{"compound": "distorted form of the adsorbate-free c-TaN(100) surface", "system": "surface N atom (bonded to 5 Ta, and to Mo of the adsorbate; 0.6 Å below the adsorbate-free surface's top heavy atom) beside intact adsorbed MoOCl4, adsorbed at a surface density of 0.65 × 10¹⁴ per cm²", "method": "r2SCAN+rVV10", "remark": "the thin slab distorts; the surface is metastable, as it has a lower form; partly dissociated, with a bond stretched by over 18%; at best metastable, as a reacted form is lower", "min. N-Ta bond distance [Å]": 2.21, "maximum bond distance r_max(N–Ta) [Å]": 2.27, "d(N–Mo_ads) [Å]": 2.22}